| formula | space group | theory | energy relative to competing phases [meV per atom] |
|---|---|---|---|
| trigonal ZnCoO2 | P3m1, No. 156 | r2SCAN+U | 3 |
| rhombohedral BaPoO3 | R3c, No. 161 | r2SCAN meta-GGA | -45 |